PBEsol run on Cs2RbI3 in I4/mmm, (110) surface, 3.8 Å film finished: electron affinity = 1.49 eV
PBEsol run on lithium indium sulfide, (11-20)-cut slab, ≈8-Å-thick layer with the outermost S substituted by O, indices in the ordered crystal's lattice basis finished: electron affinity = 3.40 eV
HSE06@PBE run on zinc silicon nitride in P3m1, (11-20) slab, 7.6 Å thick finished: electron affinity = 3.67 eV
r²SCAN+D4 run on InS in P63/mmc, sheet, 4 layers finished: electron affinity = 4.66 eV